ωB97X-D3(BJ) predicts that gaseous NbF⁺ (quartet, cation of: niobium monofluoride) has a charge on the Nb atom from Hirshfeld population analysis (HPA) of 1.17 e, a charge on the F atom from Hirshfeld population analysis (HPA) of -0.17 e, a Hirshfeld atomic spin population of niobium of 2.96 and a Hirshfeld atomic spin population of fluorine of 0.04.
ωB97X-D3(BJ) predicts that gaseous NbO(OMe)2 (name: dimethoxooxoniobium) has a charge on the Nb atom from Hirshfeld population analysis (HPA) of 0.84 e, a Hirshfeld net atomic charge of the lone O substituent at the central Nb of -0.45 e, a charge on each OCH3 ligand (Hirshfeld) of -0.20 e, a Hirshfeld atomic spin population of niobium of 0.96, a Hirshfeld spin density on the terminal O of the central Nb atom of 0.01 and a Hirshfeld spin population of each OMe group of 0.01.
ωB97X-D3(BJ) gives gaseous Nb(NtBu)H2⁻ (triplet, anion of: (tert-butylimido)dihydridoniobium) a charge on the Nb atom from Hirshfeld population analysis (HPA) of 0.15 e, a NtBu Hirshfeld charge of -0.57 e, a partial charge (Hirshfeld) per terminal H on the central Nb of -0.29 e, a Hirshfeld atomic spin population of niobium of 1.95, a Hirshfeld spin population on the NtBu ligand of 0.00 and a Hirshfeld spin population per terminal H on the central Nb of 0.03.
ωB97X-D3(BJ) predicts that gaseous Nb(NtBu)(OH)2⁺ (singlet, cation of: (tert-butylimido)dihydroxoniobium) has a charge on the Nb atom from Hirshfeld population analysis (HPA) of 1.20 e, a NtBu Hirshfeld charge of 0.00 e and a q_Hirshfeld per OH ligand of -0.10 e.
ωB97X-D3(BJ) predicts that gaseous NbCl4(NHMe) (name: tetrachloro(methylamido)niobium) has a charge on the Nb atom from Hirshfeld population analysis (HPA) of 0.78 e, a lowest net atomic charge on Cl from Hirshfeld population analysis of -0.21 e, a Hirshfeld charge of the most positive chlorine atom of -0.17 e and a Hirshfeld charge on the methylamido ligand of -0.04 e.
ωB97X-D3(BJ) predicts that gaseous Nb(NtBu)(NEt2)⁺ (doublet, rearranged, cation of: (tert-butylimido)(diethylamido)niobium) has a charge on the Nb atom from Hirshfeld population analysis (HPA) of 0.83 e and a Hirshfeld atomic spin population of niobium of 1.00.
ωB97X-D3(BJ) predicts that gaseous Nb(O)H⁻ (quartet, anion of: hydridooxoniobium) (remark: a ground state's spin is unsure) has a charge on the Nb atom from Hirshfeld population analysis (HPA) of -0.17 e, a charge on the O atom from Hirshfeld population analysis (HPA) of -0.54 e, a charge on the H atom from Hirshfeld population analysis (HPA) of -0.29 e, a Hirshfeld atomic spin population of niobium of 2.97, a Hirshfeld atomic spin population of oxygen of -0.02 and a Hirshfeld atomic spin population of hydrogen of 0.04.
ωB97X-D3(BJ) predicts that gaseous NbO2(OH)⁺ (doublet, cation of: hydroxodioxoniobium) has a charge on the Nb atom from Hirshfeld population analysis (HPA) of 1.38 e, a min. Hirshfeld charge, single terminal O on central Nb of -0.24 e, a max. Hirshfeld charge per terminal O on central Nb of -0.11 e, a Hirshfeld (stockholder) charge of coordinated OH of -0.04 e, a Hirshfeld atomic spin population of niobium of -0.07 and a lowest Hirshfeld atomic spin population of any monatomic O ligand on the central Nb of 0.16.
ωB97X-D3(BJ) predicts that gaseous NbF4(NCO)⁻ (doublet, anion of: tetrafluoro(isocyanato)niobium) has a charge on the Nb atom from Hirshfeld population analysis (HPA) of 0.86 e, a lowest net atomic charge on F from Hirshfeld population analysis of -0.38 e, a Hirshfeld charge of the most positive fluorine atom of -0.30 e, a Hirshfeld charge on the isocyanato ligand of -0.55 e, a Hirshfeld atomic spin population of niobium of 0.80 and a minimum Hirshfeld atomic spin population ρs(F) of 0.00.
ωB97X-D3(BJ) predicts that gaseous Nb(O)Me3⁺ (doublet, cation of: trimethyloxoniobium) has a charge on the Nb atom from Hirshfeld population analysis (HPA) of 1.00 e, a charge on the O atom from Hirshfeld population analysis (HPA) of -0.30 e, a minimum Hirshfeld partial charge on any one CH3 ligand of -0.02 e, a highest Hirshfeld charge on any one methyl ligand of 0.34 e, a Hirshfeld atomic spin population of niobium of 0.19 and a Hirshfeld atomic spin population of oxygen of 0.02.
ωB97X-D3(BJ) predicts that gaseous NbCl5(NH3)⁻ (doublet, anion of: amminepentachloroniobium) has a charge on the Nb atom from Hirshfeld population analysis (HPA) of 0.54 e, a lowest net atomic charge on Cl from Hirshfeld population analysis of -0.37 e, a Hirshfeld charge of the most positive chlorine atom of -0.27 e, a Hirshfeld ligand charge q(NH₃) of 0.17 e, a Hirshfeld atomic spin population of niobium of 0.81 and a minimum Hirshfeld atomic spin population ρs(Cl) of 0.02.
ωB97X-D3(BJ) gives gaseous Nb(NtBu)F2⁺ (singlet, cation of: (tert-butylimido)difluoroniobium) a charge on the Nb atom from Hirshfeld population analysis (HPA) of 1.30 e, a NtBu Hirshfeld charge of 0.09 e and a per-atom F Hirshfeld charge of -0.20 e.
ωB97X-D3(BJ) gives gaseous NbOF⁺ (doublet, cation of: fluorooxoniobium) a charge on the Nb atom from Hirshfeld population analysis (HPA) of 1.46 e, a charge on the O atom from Hirshfeld population analysis (HPA) of -0.25 e, a charge on the F atom from Hirshfeld population analysis (HPA) of -0.21 e, a Hirshfeld atomic spin population of niobium of 0.96, a Hirshfeld atomic spin population of oxygen of -0.03 and a Hirshfeld atomic spin population of fluorine of 0.06.
ωB97X-D3(BJ) predicts that gaseous Nb(SH) (name: (sulfanyl)niobium) has a charge on the Nb atom from Hirshfeld population analysis (HPA) of 0.23 e, a Hirshfeld charge on the SH ligand of -0.23 e, a Hirshfeld atomic spin population of niobium of 3.90 and a Hirshfeld spin population on the sulfanyl ligand of 0.09.
ωB97X-D3(BJ) predicts that gaseous NbO(OH)2 (name: dihydroxooxoniobium) has a charge on the Nb atom from Hirshfeld population analysis (HPA) of 0.85 e, a Hirshfeld net atomic charge of the lone O substituent at the central Nb of -0.44 e, a q_Hirshfeld per OH ligand of -0.21 e, a Hirshfeld atomic spin population of niobium of 0.96, a Hirshfeld spin density on the terminal O of the central Nb atom of 0.01 and a Hirshfeld spin population ρs of each hydroxo group of 0.01.
ωB97X-D3(BJ) gives gaseous Nb(OEt)4⁺ (singlet, cation of: tetraethoxoniobium) a charge on the Nb atom from Hirshfeld population analysis (HPA) of 1.10 e and a Hirshfeld charge on each ethoxo ligand of -0.03 e.